Simulation summary

PBEsol predicts that HfIrCu₂ (P4/mmm) (on the lattice of HfIrRh2) has an electronic DOS in a window of about ±0.2 eV centered on the Fermi energy of 0.714 states/eV per atom, a mean magnitude of the group velocity on the Fermi surface of 3.542 10⁵ m/s, a direction-averaged ω_p of 4.649 eV, an ω_p (basal plane) of 5.191 eV, an intraband plasma energy for polarisation parallel to the c axis of 3.311 eV and a mean ρ_0 × λ over crystal directions of 10.15 10⁻¹⁶ Ω m².
HSE06 predicts that ScPdAg (Cmcm) (on the lattice of ScPdZn) has an electronic DOS in a window of about ±0.2 eV centered on the Fermi energy of 0.456 states/eV per atom.
HSE06 gives ReFeB2 (Amm2) an electronic DOS in a window of about ±0.2 eV centered on the Fermi energy of 0.331 states/eV per atom, a spin polarisation of the electronic states near the Fermi level of -11.60 % and a largest single-site spin moment (m_max) of 2.935 μ_B.
r²SCAN-L predicts that SrLaAgAl (F-43m) (on the lattice of SrLaAgSn) has an electronic DOS in a window of about ±0.2 eV centered on the Fermi energy of 0.788 states/eV per atom and a mean magnitude of the group velocity on the Fermi surface of 3.713 10⁵ m/s.
PBEsol gives Pt3In (P63/mmc) an electronic DOS in a window of about ±0.2 eV centered on the Fermi energy of 0.829 states/eV per atom and an energy per atom referenced to the Pm-3m structure of 48.92 meV atom⁻¹.
LDA (VWN) gives Pd₂CuGa (P4/mmm) an electronic DOS in a window of about ±0.2 eV centered on the Fermi energy of 0.181 states/eV per atom and a mean magnitude of the group velocity on the Fermi surface of 5.975 10⁵ m/s.
LDA gives Zr3S2Se2Te2 (P3m1) an electronic DOS in a window of about ±0.2 eV centered on the Fermi energy of 0.260 states/eV per atom.
rMS-RPBEl gives YPt2Al (P63/mmc) an electronic DOS in a window of about ±0.2 eV centered on the Fermi energy of 0.510 states/eV per atom.